{"compound": "La2S3", "space_group": "C2/m", "system": "(010) surface, 18.9 Å film", "measured": "bulk La2S3 (γ, Th3P4-defect structure, I-43d): optical gap = 2.9 eV", "method": "HISS", "calculated lowest direct band-gap energy E_dir [eV]": 3.479}